compound & case & method & remark & result \\
\hline
aqueous cleavage of the Si-C bond of SiF3-CH=CH2 (a cluster model of a low-k film, as made or after a plasma) by F⁻ & with 3 extra explicit water molecules and 1 M etchant, via an associative route & LC-ωPBE-D3(BJ)/SMD//B3LYP-D4 & this method missed its lab check & Gibbs energy of activation at 25 °C taken as the largest increase from the reactants or any preceding minimum 111.7 kJ mol⁻¹; log10 k (Eyring, per bond, k in s⁻¹, 25 °C, 1 M etchant) -6.8 \\
oxidation of the Si–Ge bond in Si(GeH$_{3}$)$_{2}$(OH)-GeH$_{3}$ (a cluster model of SiGe) by aqueous H$_{2}$O$_{2}$ in the presence of F⁻ & +3 explicit H2O, [etchant] = 1 mol/L, preassociated, alternative to the lowest path, stepwise oxidation & LC-ωPBE-D3(BJ)/SMD//B3LYP-D4 & this method missed its lab check; rough, as a constrained structure stands in for a saddle; ωB97M-V's barriers for Ge and SiGe are far above those from measured etch rates & Gibbs energy of activation at 25 °C taken as the largest increase from the reactants or any preceding minimum 121.5 kJ mol⁻¹ \\
the aqueous cleavage of the Si-N bond of SiF2-NH in the ring SiF2NH(SiH2NH)3 (a cluster model of silicon nitride) by water & 3 further explicit waters, in pure water, associative path & ωB97M-V/C-PCM//B3LYP-D4 & this method missed its lab check; ωB97M-V's Si-N barriers are far below those from measured etch rates & Gibbs energy of activation at 25 °C taken as the largest increase from the reactants or any preceding minimum 45.7 kJ mol⁻¹; log10 of the per-bond transition state theory rate in s⁻¹ at 25 °C in pure H2O 4.8 \\
Si–N bond scission by N(CH$_{3}$)$_{4}$⁺/OH⁻ in water for the Si(NHSiH$_{3}$)(NH$_{2}$)$_{2}$-NHSiH$_{3}$ cluster model of silicon nitride & associative alternative to the most favorable pathway found, 1 M etchant as a preformed complex, 3 added explicit waters & ωB97M-V/C-PCM//B3LYP-D4 & this method missed its lab check; ωB97M-V's Si-N barriers are far below those from measured etch rates & Gibbs energy of activation at 25 °C taken as the largest increase from the reactants or any preceding minimum 51.7 kJ mol⁻¹ \\
the aqueous cleavage of the Sn-O bond of SnF3-OSn(OH)3 (a cluster model of SnO2) by H3PO4 & 3 further explicit waters, etchant at 1 mol/L, a path on which the metal first binds the new group & ωB97M-V/C-PCM//B3LYP-D4 & this method missed its lab check; rough, as its top isn't a saddle; the metal has fewer neighbors than in many solids, so may react far more easily than its film; the metal may hold too few waters; ωB97M-V's barriers on metals are below measured ones; forms with a further bridge, which can be much lower, were left out & Gibbs energy of activation at 25 °C taken as the largest increase from the reactants or any preceding minimum 78.0 kJ mol⁻¹; log10 k (Eyring, per bond, k in s⁻¹, 25 °C, 1 M etchant) -0.9 \\
Si–Ge bond cleavage in SiH$_{2}$(GeH$_{3}$)-GeH$_{3}$ (a cluster model of SiGe) by OH⁻ in aqueous solution & no added explicit water, 1 mol L⁻¹ etchant, associative reaction path & r2SCAN-D4/SMD//B3LYP-D4 & this method missed its lab check; with so few waters the barrier may be far off; ωB97M-V's barriers for Ge and SiGe are far above those from measured etch rates & Gibbs energy of activation at 25 °C taken as the largest increase from the reactants or any preceding minimum 25.1 kJ mol⁻¹; log10 k (Eyring, per bond, k in s⁻¹, 25 °C, 1 M etchant) 8.4 \\
aqueous reaction SiF$_{2}$NH(SiH$_{2}$NH) (ring cluster model of silicon nitride) + HF with Si–N cleavage at SiF$_{2}$-NH & with 3 extra explicit water molecules and 1 M etchant, via an associative route other than the lowest route identified & DLPNO-CCSD(T)/CBS//B3LYP-D4 plus ωB97M-V/SMD solvation & this method missed its lab check; ωB97M-V's Si-N barriers are far below those from measured etch rates & Gibbs energy of activation at 25 °C taken as the largest increase from the reactants or any preceding minimum 47.0 kJ mol⁻¹ \\
neutral Si–Ge bond hydrolysis in SiH$_{2}$(GeH$_{3}$)–GeH$_{3}$ (SiGe cluster model) in water & microsolvated with 1 extra H2O, in neat H2O, adduct-free direct route & r2SCAN-D4/SMD//B3LYP-D4 & this method missed its lab check; ωB97M-V's barriers for Ge and SiGe are far above those from measured etch rates & Gibbs energy of activation at 25 °C taken as the largest increase from the reactants or any preceding minimum 136.5 kJ mol⁻¹; log10 of the per-bond transition state theory rate in s⁻¹ at 25 °C in pure H2O -11.1 \\
reaction of H$_{3}$PO$_{4}$ with Al(OH)$_{2}$(H$_{2}$O)–AsH$_{2}$ (model compound for AlAs) that cleaves the Al–As linkage in aqueous solution & plus 3 explicit H2O, etchant conc. 1 M, proceeding directly with no adduct on a path other than the lowest found & ωB97M-V/SMD//B3LYP-D4 & this method missed its lab check; the metal has fewer neighbors than in many solids, so may react far more easily than its film; the metal may hold too few waters; ωB97M-V's barriers on metals are below measured ones & Gibbs energy of activation at 25 °C taken as the largest increase from the reactants or any preceding minimum 41.8 kJ mol⁻¹ \\
cleavage of the Si–O bond of Si(CH$_{3}$)$_{2}$(OH)–OSiH$_{3}$, a molecular model of a low-κ organosilicate dielectric, by a pair of HF molecules in water & explicit solvation by 3 extra waters, 1 molar etchant in preassociated form, associative channel & ωB97M-V/SMD//B3LYP-D4 & this method missed its lab check & Gibbs energy of activation at 25 °C taken as the largest increase from the reactants or any preceding minimum 73.6 kJ mol⁻¹; log10 of the pseudo-first-order Eyring rate constant per bond in s⁻¹ at 25 °C and 1 mol/L preassociated etchant -0.1 \\
the aqueous cleavage of the Sc-N bond of Sc(OH)F(H2O)-NHSc(OH)2(H2O) (a cluster model of ScN) by HF & 3 further explicit waters, etchant at 1 mol/L, a path on which the metal first binds the new group & r2SCAN-D4/SMD//B3LYP-D4 & this method missed its lab check; the metal has fewer neighbors than in many solids, so may react far more easily than its film; the metal may hold too few waters; ωB97M-V's barriers on metals are below measured ones; forms with a further bridge, which can be much lower, were left out & Gibbs energy of activation at 25 °C taken as the largest increase from the reactants or any preceding minimum 39.1 kJ mol⁻¹; log10 k (Eyring, per bond, k in s⁻¹, 25 °C, 1 M etchant) 5.9 \\
H$_{3}$PO$_{4}$-assisted SiF$_{3}$-NHSi(NH$_{2}$)$_{3}$ + H2O reaction (aqueous Si–N cleavage, silicon nitride cluster model) & with 3 extra explicit water molecules and 1 M etchant, via an associative route other than the lowest route identified & ωB97M-V/SMD//B3LYP-D4 & this method missed its lab check; ωB97M-V's Si-N barriers are far below those from measured etch rates & Gibbs energy of activation at 25 °C taken as the largest increase from the reactants or any preceding minimum 20.9 kJ mol⁻¹ \\